Computed values

* Pt₃In₂(10-10) [P6₃/mmc], slab: large: RPBE DFT-RPBE CH₃ adsorption energy 0.60 eV
* Ag2SbSe3 [Pnma], (010) surface: RPBE (remark: relaxed again to a c axis 9% longer than its try's) DFT-RPBE CH₃ adsorption energy 0.69 eV
* VFe₆Ge(112) [P4/mmm], slab: large: RPBE DFT-RPBE CH₃ adsorption energy 0.43 eV
* Ba2Ru3O10 [C2/m], (001) surface: RPBE (remark: relaxed again into space group P-1) DFT-RPBE CH₃ adsorption energy 0.45 eV
* GdCoGa2 [Cmmm], (131) surface: RPBE DFT-RPBE CH₃ adsorption energy 0.49 eV